First-principles data

rev-vdW-DF2 run on (111) face of bare copper, ordered monolayer of the phosphonic acid C4H11O3P (R-PO(OH)2 → RPO3* + H2, R = butyl) (remark: not checked against measurements; a small difference, which magnifies errors; at one density or more, includes a rearrangement of the surface; at one density or more, without spin, though the layer may be magnetic) finished: reaction energy ΔE_r per molecule inserted into the monolayer (from 4.55 to 5.21 molecules/nm², negative if downhill) = 2.2 eV